DFT results

Zr₂Te [Pnma] | DFT-r2SCAN | energy of formation: -0.74 eV per atom
GeVO(PO₄) [P-1] | r2SCAN+U | energy of formation: -2.25 eV per atom
Hf₂ZrP [P4₂/n] | DFT-r2SCAN | energy of formation: -0.90 eV per atom
PbZr₂O₂ [I4/mmm] | DFT-PBEsol | energy of formation: -2.15 eV per atom
purpurite (MnPO₄) | r2SCAN+U | energy of formation: -2.32 eV per atom
Hf₃N [Cmmm] | DFT-r2SCAN | energy of formation: -1.02 eV per atom
ScHf₃N₄ [Pm-3m] | DFT-PBEsol | energy of formation: -1.98 eV per atom
Lu₁₂MnTa₃O₂₈ [C2] | DFT-r2SCAN | energy of formation: -3.54 eV per atom
Rb₂KInCl₆ [Fm-3m] | r2SCAN+rVV10 | energy of formation: -1.98 eV per atom
HfGe₂O₆ [C2/c] | DFT-HSE06 | energy of formation: -2.33 eV per atom
Sr₂CdSbP [Cmc2₁] | DFT-r2SCAN | energy of formation: -1.06 eV per atom
SnTeS [P21/c] | r2SCAN+rVV10 | energy of formation: -0.25 eV per atom
NaFe₃O₅ [Pnnm] | r2SCAN+U | energy of formation: -1.73 eV per atom
ZrGeO₄ [I4₁/amd] | DFT-HSE06 | energy of formation: -2.65 eV per atom
Pd₆Ag₂S [Cmmm] | DFT-HSE06 | energy of formation: -0.14 eV per atom
Bi2Te3 [R-3m] | HSE06+D3 | energy of formation: -0.26 eV per atom [measured: formation enthalpy = -79 kJ/mol (trigonal)]
LaCu₂In [Fm-3m], nonmagnetic calculation | DFT-r2SCAN | energy of formation: -0.29 eV per atom
LaAuO₂ [P6₃/mmc] | DFT-HSE06 | energy of formation: -2.26 eV per atom
hexagonal close-packed Y | DFT-r2SCAN | energy of formation: 0.00 eV per atom
double perovskite Sr₂LuRuO₆ | DFT-r2SCAN | energy of formation: -2.75 eV per atom
CsBiCdTe₃ [Cmcm] | r2SCAN+rVV10 | energy of formation: -0.69 eV per atom
NpMgPd₆ [P4/mmm] | DFT-r2SCAN | energy of formation: -0.61 eV per atom
Fe₂Ga₂S₅ [P-3m1] | r2SCAN+rVV10 | energy of formation: -0.65 eV per atom
Sr₂MnSn₂O₈ [C2/m] | r2SCAN+rVV10 | energy of formation: -2.43 eV per atom